Calculated properties

Crystal, Case, Theory, Remark, In 3d core-level binding energy shift relative to the In average in the defect-free film [eV]
InGaZnO4 quenched into the amorphous state at 270 K ps⁻¹, "In atom (with a share of the trapped electrons; neighbours O at 2.12, 2.13, 2.14 and 2.18 Å; nearest metal In at 3.08 Å; 1.67 Å from the defect) at an O vacancy (charge 0; the missing O was bonded to 2 In and 1 Ga; nearest metals In at 1.7 Å, In at 1.8 Å, Ga at 2.4 Å, Ga at 3.5 Å and In at 3.7 Å)", HSE06 ΔSCF on r2SCAN geometries, not checked against measurements; a learned potential made the glass; includes a lasting rearrangement of the glass, -0.18